Calculations on the reaction Si-O + HCl → Si-Cl + H-O of one molecule with one Si-O bond in amorphous SiO2 of ordinary density, built by bond switching (mean over 3 typical bonds) with PBE0-D3(BJ) on r2SCAN+rVV10 geometries (remark: barely checked against measurements; the glass is a bond-switching model; probably about 0.2 eV too low, to judge by coupled cluster on molecules; at some sites the attacked bond doesn't fully break) yield a saddle-point energy (isolated molecule + pristine glass taken as zero) of 1.83 eV and an E$_{TS}$ − E(lowest state of the molecule beside the bond) of 1.82 eV.
With RPBE on r2SCAN geometries, we obtain for vacancy-mediated Pd diffusion in zirconium carbide (ZrC) [Fm$\bar{3}$m] (at a Zr lattice site with a paired Zr vacancy, rich limits bounded by the pure elements or by spontaneously forming vacancies, no competing compounds included) (remark: the same calculation in r2SCAN missed its lab check; a lower path may be missing; diffusion in real samples may be far faster) a Q with thermal equilibrium vacancies (Zr-rich limit) of 8.29 eV and a Q with thermal equilibrium vacancies (C-rich limit) of 7.42 eV.
Calculations on the H$_{i}$-N$_{O}$ associate in monoclinic gallium oxide (3-fold Ga-coordinated O site, mean distance 1.87 Å, total magnetic moment 0 μB for q = +2 and 1 μB for q = +1, metastable configuration for q = +1) with HISS (remark: a lower electronic state was found; one charge is never the lowest (negative U); the pair isn't bound at some charges; such values missed their lab check) yield an energy released on relaxing charge state +2 from the equilibrium geometry of charge state +1 to its own of 2.72 eV, a Huang-Rhys parameter for charge state +2, from the relaxed geometry of charge state +1 of 32, an effective mode energy in charge state +2, one-dimensional +2/+1 configuration coordinate of 87 meV and an effective mode energy in charge state +1, one-dimensional +2/+1 configuration coordinate of 36 meV.
Calculations on P-on-Mo substitution at the tetragonal-MoSi$_{2}$(110)/α-quartz-SiO$_{2}$(0001) coincidence interface, O-terminated on the SiO$_{2}$ side (one impurity atom per 1.59 nm², near-coincidence match of 9:7 surface cells, in-plane rotation 19°, misfit accommodated by straining SiO$_{2}$ 4.4% and 4%) with DFT-r2SCAN (remark: this method missed its lab check; an idealized interface, with no sites tried inside the SiO2; the partner has distorted; the conductor would break within itself first; the fracture surfaces are metastable; the bare oxygen-rich face may have a lower form) yield a change in ideal work of separation per segregant atom, Rice-Wang thermodynamic model, segregant on the MoSi$_{2}$ fracture surface (negative if embrittling) of -0.88 eV and a change in work of separation per unit area, solute on the MoSi$_{2}$ fracture surface of -0.09 J/m2.
With DFT-HSE06, we obtain for the P$_{C}$-N$_{C}$ associate in 4H-silicon carbide (most stable configuration of each charge state) (remark: not checked against measurements) an Ω$_{rel}$ at q = 0 of 10.5 Å³, a dE_f/dε for biaxial strain in the (001) plane, tension positive, q = 0 of -307 meV/%, a strain sensitivity of the defect formation energy under [100] uniaxial tensile stress, signed minimum over orientations (q = 0) of -138 meV/% and a strain sensitivity of the defect formation energy under [100] uniaxial tensile stress, signed maximum over orientations (q = 0) of -88 meV/%.
Calculations on an isolated Sn adatom on the bare GaN(10$\bar{1}$0) surface with HSE06+D3(BJ)//r2SCAN+rVV10 (remark: the same calculation in r2SCAN+rVV10 missed its lab check on metal adatoms) yield an adsorption energy relative to the free atom (negative = bound) of -2.943 eV.
With r2SCAN+rVV10, we obtain for non-polar orthorhombic (Pbcn) Hf0.5Zr0.5O2 with N on 1.56% of the anion sites and F on 1.56% of the anion sites (stress-free, one quasi-random Hf16Zr16O62NF cell) an effective coordination of Hf atoms of 5.8, a mean bond distance of Hf to its bonded neighbours of 2.083 angstrom, an effective coordination of Zr atoms of 5.7, a mean bond distance of Zr to its bonded neighbours of 2.095 angstrom, an effective coordination of O atoms of 2.9 and a mean bond distance of O to its bonded neighbours of 2.088 angstrom.
Calculations on a Hf atom (in C6H17HfN3; bonded to 3 N and C, and to 2 O of the surface) of the adsorbed product of the step O-Hf(NMe2)3* + O → O-Hf(NMe2)2(NMeCH2)* + OH (earlier: Hf(NMe2)4 binds at O-H and loses NMe2 as HNMe2) on hydroxylated monoclinic HfO$_{2}$($\bar{1}$11) surface (2.3 terminal OH/nm², 2.3 bridging OH/nm²) (adsorbate coverage of 0.76 per nm²) with HSE06 ΔSCF on r2SCAN+rVV10 geometries (remark: its lab check passed, but had no case like this; its calibration, in a metal, may not carry over; the product may have lower forms; less sure for a transition metal in a compound) yield an E$_{B}$(Hf 4f7/2) (adsorbate-free surface E$_{vac}$ = 0, calibrated to one experimental line) of 20.56 eV.
With harmonic transition-state theory on r2SCAN+rVV10//rev-vdW-DF2, we obtain for the reaction CuH* + H* → Cu* + H2* on Al/Cu-terminated η2-CuAl(001) (axes b < c < a) (remark: the same calculation in rev-vdW-DF2 missed its lab check on barriers; the saddle is only one stage's, and another may be higher; DFT didn't follow the whole path) a log10 of the site-normalized backward rate constant in s⁻¹ at unit coverages, 300 °C of 13.0.
With RPBE ΔSCF on r2SCAN+rVV10 geometries, we obtain for a C atom (in C2H5S; bonded to 2 H, C and S) of reacted EtSH (split into C2H5S (on W) and H (on W)) on O(2×1)/W(110) with threefold-hollow adsorption at θ_O = 0.5 (adsorbate coverage of 0.88 per nm²) (remark: not checked against measurements; other products may be lower) a core-level C 1s binding-energy shift (relative to C bonded to 2 H, C and S in gaseous EtSH, after adding the adsorbate-free surface's work function) of -1.88 eV.
Calculations on atomic Si adsorbed on Si-terminated MnP-type RhSi(011) (axes b < a < c) precovered with 12.6 Si per nm² (A = 1.58 nm²) with rev-vdW-DF2 (remark: the surface itself rearranges; the search may have missed a lower arrangement of the layer) yield a shortest bond from adsorbate Si to surface Si of 2.39 angstrom.
With r2SCAN on HSE06 geometries, we obtain for the Ti$_{In}$-N$_{O}$ associate in bixbyite indium oxide [Ia$\bar{3}$] (charge +3, spin 1/2, on the In site with 6 O at a mean 2.19 Å, about C1 symmetry, nucleus: N with 1 O at 1.34 Å, 1 Ti at 1.97 Å and 1 In at 2.52 Å, part of the defect and with the most spin) (remark: in a test radical the isotropic part was over 25% off the all-electron value) a ¹⁴N isotropic hyperfine coupling constant of 41.5 MHz and a ¹⁴N dipolar HFCC A$_{dip}$ (A∥ = A$_{iso}$ + 2A_dip) of 32.4 MHz.